When Rb2HfTeS2 (space group Cmcm) is calculated with r2SCAN+rVV10 shifted to the HSE06 gap, the na(589 nm) is 2.24, the refractive index n along [010] at λ = 589 nm is 2.46 and the refractive index n in the crystallographic c direction at λ = 589 nm is 2.49.

We ran r2SCAN shifted to the HSE06 gap on MgHgS2 (space group Cm) and found that its refractive index n along [010] at λ = 589 nm is 2.31, its index of refraction at 589 nm along a principal axis tilted 31° from a is 2.45 and its refractive index n for 589 nm light polarised at 55° to the c axis is 3.12.

We ran r2SCAN shifted to the HSE06 gap on quartz-type BAsO4 and found that its ordinary index no at 589 nm (E ⊥ c) is 1.73 and its refractive index n in the crystallographic c direction at λ = 589 nm is 1.76. Measurements on BAsO4 (I-4) find a refractive index of 1.681 (at 589 nm, in the basal plane) and a refractive index of 1.69 (at 589 nm, along c).

When monoclinic SrPb2Br6·5H2O (space group C2/c) is calculated with r2SCAN shifted to the HSE06 gap, the refractive index n along [010] at λ = 589 nm is 2.00, the refractive index (589 nm, nearly ⊥ bc plane) is 2.02 and the refractive index n for 589 nm light polarised at 7° to the c axis is 2.03.

When trigonal Ac3Ga5SnO14 (space group P321) is calculated with r2SCAN shifted to the HSE06 gap, the ordinary index no at 589 nm (E ⊥ c) is 1.89 and the refractive index n in the crystallographic c direction at λ = 589 nm is 1.90.

We ran r2SCAN shifted to the HSE06 gap on trigonal KIn3O2F6 (space group P-3m1) and found that its ordinary index no at 589 nm (E ⊥ c) is 1.53 and its refractive index n in the crystallographic c direction at λ = 589 nm is 1.47.

We ran r2SCAN+rVV10 shifted to the HSE06 gap on Sr3Bi2Se6 (space group R-3m) and found that its ordinary index no at 589 nm (E ⊥ c) is 3.72 and its refractive index n in the crystallographic c direction at λ = 589 nm is 3.22.

We ran r2SCAN+rVV10 shifted to the HSE06 gap on triclinic NH4ZnBr3 (space group P1) and found that its index of refraction at 589 nm along a principal axis tilted 30° from a is 1.74, its real part of the refractive index at 589 nm with the electric field 12° off the b axis is 1.75 and its refractive index n for 589 nm light polarised at 16° to the c axis is 1.76.

When trigonal CaTiTeO6 (space group P-31c) is calculated with r2SCAN shifted to the HSE06 gap, the ordinary index no at 589 nm (E ⊥ c) is 2.03 and the refractive index n in the crystallographic c direction at λ = 589 nm is 1.89.

We ran r2SCAN shifted to the HSE06 gap on K3ReTeO8 (space group R3m) and found that its ordinary index no at 589 nm (E ⊥ c) is 1.77 and its refractive index n in the crystallographic c direction at λ = 589 nm is 1.78.

We ran r2SCAN+rVV10 shifted to the HSE06 gap on triclinic C10H16F6N10O2Si (space group P-1) and found that its real part of the refractive index at 589 nm with the electric field 32° off the b axis is 1.45, its index of refraction at 589 nm along a principal axis tilted 41° from a is 1.81 and its refractive index n for 589 nm light polarised at 54° to the c axis is 1.94.

We ran r2SCAN+U+rVV10 shifted to the HSE06 gap on orthorhombic C3H9Cl3MnN2O2 (space group Pca2_1) and found that its na(589 nm) is 1.66, its refractive index n along [010] at λ = 589 nm is 1.68 and its refractive index n in the crystallographic c direction at λ = 589 nm is 1.65.